At the detailed balance with unit sticking on r2SCAN+rVV10//rev-vdW-DF2 level, MoO₂ adsorbed on tetragonal MoSi₂(110) with mixed Mo/Si termination (remark: the same calculation in rev-vdW-DF2 missed its lab check on binding energies) shows a log10 k_des (s⁻¹) at 200 °C of -40.3, a log10 k_des (s⁻¹) at 300 °C of -30.2 and a log10 k_des (s⁻¹) at 400 °C of -23.1. At the transition-state theory on optB88-vdW//r2SCAN+rVV10 level, tricarbonyl(trimethylenemethane)ruthenium adsorbed on a full inhibitor layer of butanoic acid (bound by nPrCOOH + NH2* → C4H7O2* + NH3; 4.3 per nm²) on amorphous Si3N4 with 4.3 NH2 and 4.3 NH per nm² (1.16 nm² cell) (remark: not checked against measurements; one patch of a glass that a learned potential made; the slab has a lower form; with estimated vibrations) shows a decadic logarithm of the molecular desorption rate constant in s⁻¹ at 150 °C of 9.7, a decadic logarithm of the molecular desorption rate constant in s⁻¹ at 250 °C of 11.2 and a decadic logarithm of the molecular desorption rate constant in s⁻¹ at 350 °C of 12.2. At the r2SCAN+rVV10 level, an F atom (bonded to Si, and to Ti of the surface; one of 2 alike) of intact adsorbed SiF4 on bare C54-TiSi2(001) (coverage 0.64 per nm²) (remark: the thin slab distorts; the surface is metastable, as it has a lower form; a bond of the surface opens) shows a F–Si bond length of 1.82 Å, a F–Ti bond length to the surface of 2.02 Å and a height h above the top non-H atom of the adsorbate-free slab of 1.9 Å. At the PBEsol on r2SCAN geometries level, In impurity in WSi₂ (I4/mmm) (chemical-potential range limited by precipitation of the pure elements or by vacancies forming spontaneously, without other compounds as competing phases) (remark: not checked against measurements; may not be converged with the cell's size; a lower, disordered structure isn't counted; this route is in doubt) shows a Q_int (equilibrium, W-rich, from the most stable site) of 8.43 eV and a Q_int (equilibrium, Si-rich, from the most stable site) of 7.76 eV.